First-principles data

Calculations on tetragonal Ti2WRu(110) surface (space group P4/mmm, no. 123) (6.5 Å film) with MS0 yield a mean density of states in a window of roughly ±0.2 eV centred on EF of 1.431 states/eV per atom.